At the r²SCAN level, SnGaBaH (space group No. 156) shows a ΔHf of -0.62 eV/atom.
According to r²SCAN+rVV10, HfNa8Sb4 (space group No. 227) has a ΔHf of -0.58 eV/atom.